We ran vdW-DF on trigonal TiPt2S2Se4 [P3m1] (in the ZrPt2S2Se4 lattice) and found that its density of states within about 0.2 eV of the Fermi energy is 0.234 states/eV per atom. When rhombohedral Pt-Au compound Pt2Au3 [R-3m] (pressurized to 4 GPa) is calculated with r2SCAN meta-GGA, the cell volume per atom is 16 Å3/atom.